Calculated properties

| Formula | Space group | System | Method | Remark | Work function [eV] |
|---|---|---|---|---|---|
| tetragonal TaCuZn2(110) slab | #99 | slab thickness = 7.9 Å | vdW-DF-cx | - | 3.90 |
| tetragonal LaIr2GaGe(100) slab | #129 | slab thickness = 6.3 Å | DFT-HSE06 | - | 3.91 |
| tetragonal GdCoSi3(100) slab | #107 | slab thickness = 6.0 Å | DFT-HSE06 | - | 4.11 |
| rhombohedral Pd2Ni3(10-11) slab | #166 | slab thickness = 4.5 Å | DFT-PBEsol | - | 5.06 |
| CoCu2Al4 | - | (100) surface slab, ≈12-Å-thick layer, indices in the ordered crystal's lattice basis | DFT-PBEsol | - | 4.19 |
| hexagonal Cu3Sn(0001) slab | #194 | slab thickness = 8.5 Å | DFT (LDA) | doubtful | 4.88 |
| Mo2RuNi | I4/mmm | (100) surface, 7.6 Å film | HISS | - | 4.44 |
| TiAg2Al | - | (110) surface slab, ≈8 Å thick, Ti → W substitution at the outermost Ti sites | DFT-HSE06 | - | 4.39 |
| CuInSn2 | P4/mmm | (110) surface, 4.5 Å film | HSEsol | - | 4.53 |
| cubic MgPtAs(110) slab | #216 | slab thickness = 8.6 Å | DFT-r2SCAN | - | 4.19 |
| Hf3IrAl3Si2 | P-62m | (10-10) surface, 22.7 Å film | DFT-HSE06 | - | 3.58 |
| orthorhombic ScPtGe(001) slab | #62 | slab thickness = 11.1 Å | DFT-HSE06 | - | 3.45 |